First-principles data

B3LYP-D4/C-PCM predicts that the first transition state for Si–O bond cleavage in Si(OH)F₂-OSiH₃ (SiO₂ cluster model) by H₃PO₄ in water (6 further explicit waters, etchant at 1 mol/L, associative path; at this point: Si-O forms) has a length of the Si–O bond to the leaving group of 1.616 Å, an imaginary frequency magnitude of 143 cm^-1, a Si···O distance for the bond being formed of 2.223 Å and an angle between the forming bond and the leaving-group bond of 84 °.
B3LYP-D4/C-PCM gives the second transition state in the aqueous cleavage of the Si-O bond of Si(OH)2-O in the ring Si(OH)2O(SiH2O)3 (a cluster model of SiO2) by HF2⁻ with NH4⁺ (3 further explicit waters, etchant at 1 mol/L, its parts already together, associative path; at this point: H transfer) a length of the Si–O bond to the leaving group of 1.892 Å and an imaginary frequency magnitude of 111 cm^-1.
B3LYP-D4/C-PCM gives the intermediate in the aqueous cleavage of the Si-O bond of Si(OH)F2-OH by HO2⁻ (keeping its O-O bond) (3 further explicit waters, etchant at 1 mol/L, associative path; at this point: adduct) a length of the Si–O bond to the leaving group of 1.672 Å.
B3LYP-D4/C-PCM predicts that the second intermediate in the aqueous cleavage of the Si-O bond of SiF3-OHf(OH)3 (a cluster model of a silicate of Hf) by HF2⁻ (3 further explicit waters, etchant at 1 mol/L, associative path; at this point: adduct) has a length of the Si–O bond to the leaving group of 1.703 Å.
ωB97X-D3(BJ) gives the transition state of the gas-phase ligand exchange MoO2(acac)2 + SiH(CH3)3 → MoH(O)2(acac) + Si(CH3)3(OC(CH3)(CHC(CH3)(O))) (singlet path; acac: acetylacetonate) an incipient Si–O bond distance of 2.10 Å and a BO_Mayer(Si–O) of the forming bond of 0.42.
B3LYP-D4/C-PCM predicts that the third intermediate in the aqueous cleavage of the Si-O bond of Si(NH2)2(OH)-OSiH3 (a cluster model of silicon oxynitride) by two HF (3 further explicit waters, etchant at 1 mol/L, its parts already together, associative path; at this point: adduct) has a length of the Si–O bond to the leaving group of 1.727 Å, a Si–F bond distance (new bond) of 1.724 Å and an angle of the new bond relative to the bond to the leaving group of 91 °.
B3LYP-D4/C-PCM predicts that TS2 for aqueous Si–O hydrolysis of Si(OH)₃-OSi(OSiH₃)₃ (SiO₂ cluster model) by H2O (3 further explicit waters, in pure water, associative path; at this point: H transfer) has a length of the Si–O bond to the leaving group of 1.775 Å and an imaginary frequency magnitude of 351 cm^-1.
B3LYP-D4/C-PCM gives the second intermediate in the aqueous cleavage of the Si-O bond of Si(C(CH3)3)(OH)2-OSiH3 (a cluster model of a low-k film or a silane's monolayer) by HF with H3O⁺ (3 further explicit waters, etchant at 1 mol/L, its parts already together, associative path; at this point: adduct) a length of the Si–O bond to the leaving group of 1.991 Å, a Si–F bond distance (new bond) of 1.682 Å and an angle of the new bond relative to the bond to the leaving group of 166 °.
B3LYP-D4/C-PCM gives TS3, acid (H₃O⁺) hydrolysis of the Si-O bond of Si(OH)F₂-OSiH₃ (SiO₂ cluster), aq. (4 further explicit waters, etchant at 1 mol/L, associative path; at this point: H transfer) a length of the Si–O bond to the leaving group of 1.801 Å and an imaginary frequency magnitude of 347 cm^-1.
B3LYP-D4/C-PCM gives the second activated complex formed as F⁻ breaks the Si–O bond of SiF₃-OSiH₃ (a cluster mimicking SiO₂) in aqueous solution (1 further explicit water, etchant at 1 mol/L, associative path; at this point: Si-F forms and H transfer) a length of the Si–O bond to the leaving group of 1.654 Å, an imaginary frequency magnitude of 351 cm^-1, a Si···F distance for the bond being formed of 2.360 Å and an angle between the forming bond and the leaving-group bond of 166 °.
B3LYP-D4/C-PCM gives the fourth transition state in the aqueous cleavage of the Si-O bond of Si(OH)3-OSi(CH3)3 (a cluster model of a silylated oxide or low-k film) by H3PO4 (3 further explicit waters, etchant at 1 mol/L, associative path; at this point: H transfer) a length of the Si–O bond to the leaving group of 1.883 Å and an imaginary frequency magnitude of 358 cm^-1.
ωB97X-D3(BJ) gives the reactant complex of the gas-phase reaction Hf(CH3O)3Cp + Si(OH)3(Si(OH)3) → Hf(Si(OH)3)(CH3O)2Cp + Si(OH)3(OCH3) (singlet; second reactant: a molecular model of an oxygen vacancy, which is an Si-Si bond; surface modeled: silica) a Si–O distance (bond formed in the reaction) of 1.70 Å and a silicon-oxygen bond order from Mayer analysis for the bond that the reaction forms of 0.89.
B3LYP-D4/C-PCM gives the second transition state in the aqueous cleavage of the Si-O bond of SiF3-OSi(OH)3 (a cluster model of SiO2) by water (1 further explicit water, in pure water, associative path; at this point: H transfer) a length of the Si–O bond to the leaving group of 1.633 Å and an imaginary frequency magnitude of 60 cm^-1.
B3LYP-D4/C-PCM gives the second transition state in the aqueous cleavage of the Si-O bond of SiF3-OAl(OH)3⁻ (a cluster model of a silicate of Al) by H3PO4 (3 further explicit waters, etchant at 1 mol/L, associative path; at this point: H transfer) a length of the Si–O bond to the leaving group of 1.666 Å and an imaginary frequency magnitude of 450 cm^-1.